DFT results

Formula  Space group  Case  Theory  Remark  Calculated band gap [eV]
tetragonal ordered GaP0.5Sb0.5  P-4m2  fixed Ga2AsSb cell  DFT (LDA)  -  0.00
monoclinic Sn4SSeTe2  Pm  fixed Ge4SSeTe2 cell  r²SCAN+rVV10  -  0.00
monoclinic HfSi2O6  C2  -  HSE06@PBE  -  6.87
trigonal Al6As5Sb  P3m1  (0001) in-plane biaxial strain of +1%, no out-of-plane cell relaxation  DFT (PBE)  -  0.58
orthorhombic Ca3CdO4  Cmmm  ε_[100] = -1%, uniaxial  HSE06@PBE  -  4.27
Sc4AlN5  C2/m  -1.5% biaxial strain in the (010) plane  DFT (PBE)  doubtful: the gap is so narrow that the bands may be crossed or inverted  0.12
rhombohedral AlInPAs  R3m  -  DFT (LDA)  -  0.83
rhombohedral ScAlO3  R3c  ε_[0001] = -1.2%, uniaxial  WC  -  4.66
low-temperature Li3AsO4  -  -  HSE06@PBE  -  6.06
SbGaN2  R3m  -  HSEsol  -  0.50
trigonal Pb2GeSiO8  P3  -  HSE06@PBE  -  2.96
tetragonal ordered Hf0.75Zr0.25O2  P4/mmm  -  DFT (PBEsol)  -  3.49